Computed values

InGaAs₂O₈ (#5); GGA-PBEsol (remark: doubtful: the cell and its end members may not have kept one structure); mixing enthalpy with respect to C2221 GaAsO₄ and C2221 InAsO₄ 2.009 meV/atom